When Be3Li2S4 in P-4m2, No. 115 is calculated with r2SCAN, the density is 2.22 g/cm^3, the formation energy with respect to competing phases is 71 meV atom⁻¹ and the cohesive energy is 4.18 eV per atom.
When RuThZn in Pnma, No. 62 is calculated with PBEsol, the density is 11.52 g/cm^3 and the DOS at EF is 0.51 per eV per atom.
Experiment gives BiTe2Tl (R-3m) a density of 8.06 g/cm³ (rhombohedral, experimental density). We ran r2SCAN on BiTe2Tl in R-3m, No. 166 and found that its density is 7.78 g/cm^3, its formation energy with respect to competing phases is -40 meV atom⁻¹ and its cohesive energy is 2.58 eV per atom.
When MgAl2S4 in P21/m is calculated with r2SCAN, the density is 2.33 g/cm^3 and the cohesive energy is 4.30 eV per atom.
We ran r2SCAN on Cu2Hg3Ni2Ti4 in I4/mmm, No. 139 and found that its density is 9.97 g/cm^3, its formation energy with respect to competing phases is 84 meV atom⁻¹, its cohesive energy is 3.51 eV per atom and its DOS at EF is 0.64 per eV per atom.
When Ba2O4Th in Pbam, No. 55 is calculated with PBEsol, the density is 7.22 g/cm^3.
When MgCu4As2 in R-3m is calculated with r2SCAN, the density is 6.88 g/cm^3, the cohesive energy is 3.42 eV per atom and the DOS at EF is 0.211 per eV per atom.
When MoP2Ru2Ti in P21/m, No. 11 is calculated with r2SCAN, the density is 8.31 g/cm^3, the formation energy with respect to competing phases is -13 meV atom⁻¹, the cohesive energy is 5.79 eV per atom and the DOS at EF is 0.38 per eV per atom.
In the lab, HgSO4 (Pmn21) shows a density of 6.47 g/cm³. We ran r2SCAN on HgSO4 in Pmn21 and found that its density is 6.39 g/cm^3, its formation energy with respect to competing phases is -65 meV atom⁻¹ and its cohesive energy is 3.60 eV per atom.
When GaGeSe in P-3m1, No. 164 is calculated with r²SCAN+rVV10, the density is 5.10 g/cm^3 and the cohesive energy is 3.71 eV per atom.
When BeRh (Pm-3m) is measured, the density is 9.036 g/cm³ (X-ray density). We ran PBE on B2 BeRh and found that its density is 8.65 g/cm^3, its formation energy with respect to competing phases is -220 meV atom⁻¹, its cohesive energy is 5.33 eV per atom and its DOS at EF is 0.70 per eV per atom.
When Hf12Mo4Sn15Ti9 in P-31m, No. 162 is calculated with LDA, the density is 10.39 g/cm^3 and the DOS at EF is 0.61 per eV per atom.